Calculated properties

Sb₂AsS₂ (C2/m) by the study of doping limits (r2SCAN+rVV10, against HSE06's band edges) → n-type pinning energy below the CBM 0.05 eV, p-type Fermi level limit above Ev -0.31 eV
Nb₂O₃(CO₃)₂ (C2/m) by the study of doping limits (r2SCAN, against HSE06's band edges) → n-type pinning energy below the CBM -0.19 eV
Y₂HfO₅ (yttrium hafnium oxide) (Cmcm) by the study of doping limits (r2SCAN, against HSE06's band edges) → n-type pinning energy below the CBM 0.60 eV, p-type Fermi level limit above Ev 2.01 eV
Ge₃As₂P (C2/m) by the study of doping limits (r2SCAN+rVV10, against HSE06's band edges) → n-type pinning energy below the CBM 0.12 eV, p-type Fermi level limit above Ev -0.36 eV